{"formula": "GdO", "sg": "F-43m", "xc": "MACE-MPA-0 (machine-learned potential)", "remark": "not the ground state", "formation enthalpy [eV/atom]": -2.83}